Ru-for-Mo substitution at the commensurate tetragonal MoSi$_{2}$(110)/β-Si$_{3}$N$_{4}$(0001) interface (one solute atom per 0.53 nm², matched at 3:1 surface cells, rotated by 29.9°, Si3N4 strained by 3.1% and 2.8%) was studied in r²SCAN (remark: not checked against measurements; an idealized interface, with no sites tried inside the Si3N4; the fracture surfaces are metastable), where its free-surface segregation energy from a substitutional site in bulk MoSi2 (negative if bound) (solute on the MoSi2 fracture surface) equals -1.69 eV.
S substituting for Si at the coincidence interface of tetragonal MoSi$_{2}$(110) with bcc Ta(110) (one solute atom per 1.06 nm², matched at 3:7 surface cells, rotated by 24.7°, Ta strained by 1.4% and -3.1%) was studied in r²SCAN (remark: not checked against measurements; an idealized interface, with no sites tried inside the Ta; the conductor would break within itself first), where its free-surface segregation energy from a substitutional site in bulk MoSi2 (negative if bound) (solute on the MoSi2 fracture surface) equals -2.58 eV.
Within r²SCAN, Cu_Mo at the coincidence interface of tetragonal MoSi$_{2}$(110) with wurtzite AlN(000$\bar{1}$) terminated by N (one solute atom per 0.71 nm², matched at 4:9 surface cells, rotated by 0.1°, AlN strained by -2.8% and -3.1%) (remark: not checked against measurements; an idealized interface, with no sites tried inside the AlN; may depend strongly on the coverage; the conductor would break within itself first; the fracture surfaces are metastable; includes a transfer of charge that parted faces wouldn't have) is found to have a free-surface segregation energy from a substitutional site in bulk MoSi2 (negative if bound) (solute on the AlN fracture surface) of -4.15 eV.
Within r²SCAN, an Si-site P substitution at the coincidence interface joining tetragonal MoSi$_{2}$(110) to Ti(0001) (one solute atom per 0.71 nm², matched at 4:9 surface cells, rotated by 0.1°, Ti strained by 2.8% and 2.5%) (remark: not checked against measurements; an idealized interface, with no sites tried inside the Ti; a lower structure may exist; a lower, rearranged form isn't counted; the conductor would break within itself first) is found to have a free-surface segregation energy from a substitutional site in bulk MoSi2 (negative if bound) (solute on the Ti fracture surface) of -1.32 eV.